{"compound": "A15 RhNb3", "system": "Cd at the Rh position (Cd_{Rh}), 12.5% Cd", "method": "DFT-r2SCAN", "DOS within ~0.4 eV of EF [states/eV per atom]": 0.877}
{"compound": "YPdZnGe2", "space_group": "I-4m2", "system": "Al substituting for Ge, 1 in 10", "method": "DFT-HSE06", "DOS within ~0.4 eV of EF [states/eV per atom]": 0.188}